Simulation summary

Q: What does r2SCAN give for orthorhombic cesium silver oxide Cs<sub>3</sub>Ag<sub>2</sub>O<sub>4</sub> (Cmcm)?
A: The atomic volume is 22.8 Å³/atom.

Q: What does r2SCAN give for orthorhombic Pt<sub>3</sub>Cu<sub>3</sub>Al<sub>2</sub> intermetallic (Pmmm)?
A: The atomic volume is 13.4 Å³/atom.

Q: What does r2SCAN give for orthorhombic yttrium gold tin sulfide YAuSnS<sub>3</sub> (Pnma)?
A: The atomic volume is 24.5 Å³/atom.

Task: estimate the r2SCAN result for La2Pd4AgAl3 (P-4m2).
Answer: atomic volume 20.1 Å³/atom

Q: What does r2SCAN+U give for orthorhombic silver zinc cobalt fluoride AgZnCo<sub>2</sub>F<sub>8</sub> (Cmmm)?
A: The atomic volume is 12.3 Å³/atom.

Task: estimate the r2SCAN result for monoclinic calcium palladium nitride Ca<sub>6</sub>Pd<sub>2</sub>N (P2<sub>1</sub>/c).
Answer: atomic volume 26.4 Å³/atom

Task: estimate the r2SCAN result for orthorhombic Mg<sub>6</sub>NiIn<sub>3</sub> intermetallic (Pnnm).
Answer: atomic volume 21.6 Å³/atom

Q: What does r2SCAN give for monoclinic actinium beryllium zirconium nitride AcBeZrN<sub>3</sub> (P2<sub>1</sub>/m)?
A: The atomic volume is 13.7 Å³/atom.

Task: estimate the r2SCAN result for AcMgON (Pca21).
Answer: atomic volume 16.6 Å³/atom

Q: What does r2SCAN+rVV10 give for Y₆IrBi₂ (No. 189)?
A: The atomic volume is 27.9 Å³/atom.

Q: What does r2SCAN give for cubic Mg<sub>8</sub>Sn<sub>4</sub>Bi intermetallic (Pm-3m)?
A: The atomic volume is 26.0 Å³/atom.

Q: What does r2SCAN give for orthorhombic ZrCo<sub>5</sub>Zn<sub>7</sub> intermetallic (Imm2)?
A: The atomic volume is 13.3 Å³/atom.

Q: What does r2SCAN give for K2RhN2 (P-3m1)?
A: The atomic volume is 22.6 Å³/atom.

Q: What does r2SCAN+rVV10 give for monoclinic C<sub>15</sub>H<sub>11</sub>BF<sub>2</sub>N<sub>2</sub> (C2/c)?
A: The atomic volume is 9.8 Å³/atom.

Q: What does r2SCAN give for TiGa2 (I41/amd)?
A: The atomic volume is 15.4 Å³/atom.

Task: estimate the r2SCAN result for Fe2Ni9Au (P4/mmm).
Answer: atomic volume 11.3 Å³/atom

Task: estimate the r2SCAN result for orthorhombic In<sub>2</sub>MoTeO<sub>8</sub> (Cmmm).
Answer: atomic volume 12.4 Å³/atom

Task: estimate the r2SCAN+rVV10 result for trigonal thallium strontium neptunium bromide TlSrNpBr<sub>6</sub> (P-31c).
Answer: atomic volume 38.4 Å³/atom

Q: What does r2SCAN+U give for tetragonal silver copper vanadium oxide AgCuVO<sub>4</sub> (I-4)?
A: The atomic volume is 14.0 Å³/atom.

Q: What does r2SCAN+U+rVV10 give for monoclinic strontium calcium vanadium chloride SrCa<sub>2</sub>VCl<sub>8</sub> (P2/m)?
A: The atomic volume is 26.6 Å³/atom.

Task: estimate the r2SCAN result for LaMg6Cu6 (Immm).
Answer: atomic volume 17.1 Å³/atom

Q: What does r2SCAN give for tetragonal Ti<sub>2</sub>MnIr intermetallic (P4/mmm)?
A: The atomic volume is 13.8 Å³/atom.

Q: What does r2SCAN give for orthorhombic Ni<sub>6</sub>GaAl<sub>5</sub> intermetallic (Cmmm)?
A: The atomic volume is 11.8 Å³/atom.

Task: estimate the r2SCAN result for trigonal palladium tin fluoride PdSnF<sub>6</sub> (P-31c).
Answer: atomic volume 13.8 Å³/atom